DFT results

Hf4ZrN5 (I4/m, No. 87) was studied in r²SCAN, where its shear modulus equals 162 GPa and its Young's modulus equals 407 GPa.

Within r²SCAN, ZrNbN2 (P63/mmc) is found to have a shear modulus of 135 GPa and a Young's modulus of 351 GPa.

Zr5N4 (P-3m1, No. 164) was studied in r²SCAN, where its shear modulus equals 109 GPa and its Young's modulus equals 281 GPa.

Sc2Tc (I4/mmm, No. 139) was studied in GGA-PBEsol, where its shear modulus equals 18 GPa and its Young's modulus equals 50 GPa.

WMo3 (Fm-3m, No. 225) was studied in r²SCAN, where its shear modulus equals 136 GPa and its Young's modulus equals 352 GPa.

Zr3Te2 (I4/mmm, No. 139) was studied in r2SCAN+D4, where its shear modulus equals 34 GPa and its Young's modulus equals 81 GPa.

Within r²SCAN, LaCu4Zn8 (I4/mmm, No. 139) is found to have a shear modulus of 31 GPa and a Young's modulus of 84 GPa.

Na2SnSe3 (P21/c, No. 14) was studied in r²SCAN, where its shear modulus equals 9 GPa and its Young's modulus equals 23 GPa.